DFT results

diffusion of the pair of substitutional Cu and a vacancy on N sites along the Σ13 (510)[001] symmetric tilt grain boundary in rock-salt TiN; RPBE (remark: not checked against measurements); segregation energy relative to the same defect in bulk TiN (negative = favourable): -3.70 eV